ordered Ta₀.₂₅Nb₀.₇₅C [Cmmm] was studied in vdW-DF-cx, where its theoretical energy band gap equals 0.00 eV.
LaAsO₃ [P2₁/m] was studied in HSE06, where its theoretical energy band gap equals 3.95 eV.
Within PBE+D3, ZnMg₅O₆ [P4/mmm] is found to have a theoretical energy band gap of 2.90 eV.
Ba₃SeTe₂ [P6̄m2] (at the lattice parameters of Pb₃SeTe₂) was studied in r²SCAN, where its theoretical energy band gap equals 1.66 eV.
Within PBE, berlinite-type boron orthophosphate is found to have a theoretical energy band gap of 7.50 eV.
double perovskite NbScBa₂O₆ [Fm3̄m] was studied in PBE, where its theoretical energy band gap equals 2.68 eV.
GeSi₂N₄ [P2₁/m] was studied in HSE06@PBE, where its theoretical energy band gap equals 5.26 eV.
AlGa₂ScS₆ [R3] was studied in PBEsol, where its theoretical energy band gap equals 1.45 eV.
Within HSE06, Al₃NSb₂ [I4̄m2] is found to have a theoretical energy band gap of 0.00 eV.
Within rSCAN, ordered Hf₀.₇₅Ti₀.₂₅O₂ [Pmmm] is found to have a theoretical energy band gap of 2.04 eV.
Si₃C₅ [P4̄3m] was studied in HSE06@PBE, where its theoretical energy band gap equals 2.30 eV.
MoNbCN [P3m1] (uniaxial strain ∥ [0001]: +1.5%, transverse dimensions constant) was studied in LAK, where its theoretical energy band gap equals 0.00 eV.
Ga3PAs2 [Cc] (+2.25% biaxial strain in the (010) plane) was studied in PBEsol, where its theoretical energy band gap equals 0.45 eV.
HfAl₂PbO₆ [P4/mmm] (at 4 GPa) was studied in PBE, where its theoretical energy band gap equals 2.25 eV.
Within r²SCAN, NiRhCo₂P₂ [P6̄2m] (-1% [0001] uniaxial strain) is found to have a theoretical energy band gap of 0.00 eV.
ordered Hg₀.₅Zn₀.₅S₀.₆₂₅Se₀.₃₇₅ [Cm] was studied in WC, where its theoretical energy band gap equals 0.62 eV.
ZnGa2Te4 [Fmm2] was studied in PBE+D3, where its theoretical energy band gap equals 0.52 eV. As measured, ZnGa2Te4 (phase not stated) has a band gap of 1.35 eV (298 K, defect chalcopyrite structure uncertain).
Within HSE06@PBE, GeZnSSe [P-6m2] (at 3 GPa) is found to have a theoretical energy band gap of 0.67 eV.
Within HSE06@PBE, HfGeSi₂O₈ [Pm] is found to have a theoretical energy band gap of 3.86 eV.
CaPb₂I₆ [P3m1] was studied in HSE06@PBE, where its theoretical energy band gap equals 2.98 eV.
Within r²SCAN, Ge₃TiO₈ [C2/m] is found to have a theoretical energy band gap of 2.24 eV.
HfTaZrN3 [P3m1] was studied in PBEsol, where its theoretical energy band gap equals 0.00 eV.
Within LDA, CdSn₅O₆ [Pmm2] ((001) in-plane biaxial strain of -0.5%) is found to have a theoretical energy band gap of 0.00 eV.
Within GW (G0W0@PBE), zirconium(IV) oxide [P4₂/nmc] is found to have a theoretical energy band gap of 5.49 eV. In the lab, it shows a band gap of 5.8 eV (tetragonal).
KAs₄O₆I [P6/mmm] ((0001) in-plane biaxial strain of +1.5%) was studied in SCAN, where its theoretical energy band gap equals 2.43 eV.
ordered Mg₀.₅Hg₀.₅Se₀.₅Te₀.₅ [R3m] was studied in B3LYP, where its theoretical energy band gap equals 0.74 eV.
anhydrous lithium hydroxide [P4/nmm] ((001) in-plane biaxial strain of -1%) was studied in r²SCAN+D3(BJ), where its theoretical energy band gap equals 5.14 eV.
ordered MoS₀.₂₅Se₁.₇₅ [P3m1] was studied in PBE+D3(BJ), where its theoretical energy band gap equals 0.58 eV.
Within RPBE, RuWO₄ [Cmmm] (at 8 GPa) is found to have a theoretical energy band gap of 0.00 eV.
nickel monoaluminide [C2/m] ((010) in-plane biaxial strain of +2%) was studied in SCAN, where its theoretical energy band gap equals 0.00 eV. Measurements on unstrained NiAl (CsCl structure, Pm-3m) find a band gap of 0 eV (metallic, no gap).
Within HSE03, PtRbCsI₆ [F4̄3m] is found to have a theoretical energy band gap of 0.93 eV.
Within HSE06@PBE, InNaTe₂ [I4/mcm] is found to have a theoretical energy band gap of 1.30 eV.